Computed values

## tetragonal ScTaPd6 (P4/mmm), uniaxially strained by +3% along [001]
PBEsol results
V/N: 15.3 Å³/atom

## TiGeO4 (Cmmm)
r²SCAN results
V/N: 9.9 Å³/atom